r2SCAN+rVV10 predicts that the band of the O-H stretch of OH bonded to Hf and Si (one mode per cell) at the reacting site after the step O-HfCl(OH)2* + H2O → O-Hf(OH)3* + HCl (earlier: HfCl4 binds at O-H and loses Cl as HCl, then H2O replaces the grafted group's Cl with OH, releasing HCl (twice)) on α-cristobalite SiO$_{2}$(101) slab bearing 4.9 single silanols (≡Si-OH) per square nanometer of surface (1.6 nm² per periodic cell) (remark: not checked against measurements; the product may have lower forms) has an infrared intensity (per cell, field normal to the surface) of 13 km/mol.